First-principles data

Pca2_1 Hf₀.₅Zr₀.₅O₂ (001) slab in vacuum (5 cation layers), [001] polar axis, Hf and Zr on alternating atomic planes, pristine surfaces identified by the unrelaxed slab's polarization by r2SCAN+rVV10 (remark: not checked against measurements; the film left that phase as it relaxed, and what it became depends on the search) -> excess stress per face along the cell's 5.04 Å edge (positive if tensile) 0.58 N/m, excess stress per face perpendicular to the cell's 5.04 Å edge (positive if tensile) 5.43 N/m, magnitude of the shear excess stress per face along the cell's 5.04 Å edge 0.66 N/m